formula	symmetry	functional	mean distance from the Au site to its 5 nearest neighbours [Å]
monoclinic AuP₂	P2₁/c	r²SCAN	2.689